With PET-OMat-S+D3(BJ) (machine-learned potential), we obtain for K2PbSe2O8 (No. 166) an atomic volume of 15.6 Å3/atom. Calculations on Sr2La2O2Te3 (No. 12) with r²SCAN yield a hole effective mass (harmonic mean over directions) of 0.431 m0. Calculations on TaAgAl (Imma) with HSE06 yield an atomic volume of 16.3 Å3/atom. Calculations on MgZn2O3 (P3m1) (+4.5% biaxial strain in the (0001) plane, other dimensions held) with PBEsol yield a strain-induced change in total energy of 40.98 meV/atom and an average in-plane stress (tensile positive) of 12.11 GPa. With TPSS, we obtain for ZrMo2SiC4 (No. 156) (-0.5% biaxial strain in the (10-10) plane) a DOS within ~0.2 eV of E_F of 0.338 states/eV per atom. Calculations on LiAlSiO4 (I-4) with RPA@r2SCAN yield a heat of formation of -3.05 eV atom⁻¹. When LiAlSiO4 (phase not stated) is measured, the formation enthalpy is -2124.2 kJ/mol (298 K). Calculations on AgRhS2 (No. 166) with r²SCAN yield a calculated energy gap of 0.91 eV. With PBEsol+U, we obtain for alpha-copper gallium oxide (at 10 GPa) an average ε_∞ of 5.223, a long-wavelength index of refraction (isotropic average) of 2.285 and an optical anisotropy Δn (n_e − n_o) of -0.175.